Simulation summary

Within r²SCAN, a (0001)-oriented surface of Rh15Pt8Sn5 in R-3m is found to have a work function of 4.99 eV.

A (112)-oriented surface of Fe3B4 in Immm was studied in r²SCAN, where its work function equals 4.88 eV.

A (100)-oriented surface of FeSn4 in P4/mmm was studied in r²SCAN, where its work function equals 4.38 eV.

Within r²SCAN, a (105)-oriented surface of Fe5Co4 in I4/mmm is found to have a work function of 4.34 eV.

A (010)-oriented surface of BaPtIn2 in Cmcm was studied in r²SCAN, where its work function equals 2.23 eV.

Within r²SCAN, the (112) surface of Co5SiB2 in I4/mcm is found to have a work function of 4.42 eV.

Within r²SCAN, a (103)-oriented surface of LuCo2B2 in I4/mmm (no spin) is found to have a work function of 4.01 eV.

Within r²SCAN, a (11-26)-oriented surface of Zr2Fe3Pd in R-3m is found to have a work function of 3.75 eV.